r2SCAN gives an unsupported 0.71-nm-thick nanosheet with (111) faces, made of scandium trialuminide (Al₃Sc) (Pm3̄m, cubic) (3 atomic layers, with 3.5 F atoms/nm² adsorbed in an ordered layer on the top face, 300 K, current along [1-21]) (remark: not checked against measurements; for the clean film: very sensitive to the Fermi level) a fraction of the adsorbate-free film's ballistic conductance along the same lattice direction of 1.04.